Calculated properties

At the r²SCAN+rVV10 level, a freestanding HfO2 membrane with (111) faces and 5 cation layers, derived from the centrosymmetric Pbcn polymorph (indexed on a 4.9 × 5.7 × 5.2 Å cell, at +1.5% biaxial strain, bare) (remark: not checked against measurements) shows an in-plane stress along the cell's 7.25 Å edge (of the equally strained bulk crystal, positive if tensile) of 5.62 GPa, an in-plane stress perpendicular to the cell's 7.25 Å edge (of the equally strained bulk crystal, positive if tensile) of 4.68 GPa, an in-plane shear stress magnitude along the cell's 7.25 Å edge (of the equally strained bulk crystal) of 0.58 GPa, a surface stress along the cell's 7.25 Å edge (positive if tensile) of 1.09 N/m, a surface stress perpendicular to the cell's 7.25 Å edge (positive if tensile) of 1.10 N/m and a magnitude of the shear surface stress along the cell's 7.25 Å edge of 0.61 N/m.